Calculated properties

With HSE06, we obtain for O vacancy decorated with 2 F atoms near the amorphous SiO2/amorphous InGaZnO4 interface (z = 5.6 Å into amorphous SiO2, with z = 0 at interface 1) (remark: one site in one model; not checked against measurements) a passivation energy gain relative to 2 free F atoms (positive = bound), for charge +1 both with and without the added atoms of 7.84 eV, a passivation energy gain relative to 2 free F atoms (positive = bound), for charge 0 both with and without the added atoms of 10.04 eV, an energy required to remove 2 F as free atoms, with EF at the mid-gap of amorphous InGaZnO4 of 5.70 eV and a binding energy of 2 F relative to free atoms (positive = bound), with the Fermi level at the conduction band minimum of amorphous InGaZnO4 of 8.19 eV.
Calculations on an O vacancy with 2 added F atoms near the amorphous Al2O3/bixbyite In2O3(001) interface (at a depth of 4.7 Å from interface 1 in bixbyite In2O3) with r2SCAN (remark: one site in one model; not checked against measurements) yield a passivation energy gain relative to 2 free F atoms (positive = bound), for charge 0 both with and without the added atoms of 9.81 eV, a binding energy (positive if bound) relative to 2 free F atoms (Fermi level at the VBM of bixbyite In2O3) of 6.14 eV, a binding energy (positive if bound) relative to 2 free F atoms (Fermi level at mid-gap of bixbyite In2O3) of 7.80 eV and a binding energy (positive if bound) relative to 2 free F atoms (Fermi level at the CBM of bixbyite In2O3) of 9.47 eV.
With r2SCAN, we obtain for O vacancy decorated with 2 F atoms near the amorphous Al2O3/amorphous InGaZn4O7 interface (z = 0.1 Å into amorphous Al2O3, with z = 0 at interface 1) (remark: one site in one model; not checked against measurements) a passivation energy gain relative to 2 free F atoms (positive = bound), for charge 0 both with and without the added atoms of 11.33 eV.
With HSE06, we obtain for O vacancy decorated with 2 F atoms near the amorphous HfO2/amorphous In3GaZn2O8 interface (z = 2.9 Å into amorphous In3GaZn2O8, with z = 0 at interface 1) (remark: one site in one model; includes a wider rearrangement of the stack; a lower structure may be missing; not checked against measurements) a total binding energy with respect to 2 isolated F atoms (positive = stable), Fermi level at the a-In3GaZn2O8 valence band edge of 4.23 eV, an energy required to remove 2 F as free atoms, with EF at the mid-gap of amorphous In3GaZn2O8 of 6.49 eV and a binding energy of 2 F relative to free atoms (positive = bound), with the Fermi level at the conduction band minimum of amorphous In3GaZn2O8 of 8.75 eV.
Calculations on O vacancy decorated with 2 F atoms near the amorphous Al2O3/amorphous InGaZnO4 interface (z = 2.4 Å into amorphous InGaZnO4, with z = 0 at interface 1) with r2SCAN (remark: one site in one model; a nearby site is lower; a lower state of another sort isn't counted; a lower structure may be missing; not checked against measurements) yield a total binding energy with respect to 2 isolated F atoms (positive = stable), Fermi level at the a-InGaZnO4 valence band edge of 6.86 eV, an energy required to remove 2 F as free atoms, with EF at the mid-gap of amorphous InGaZnO4 of 8.37 eV and a binding energy of 2 F relative to free atoms (positive = bound), with the Fermi level at the conduction band minimum of amorphous InGaZnO4 of 9.88 eV.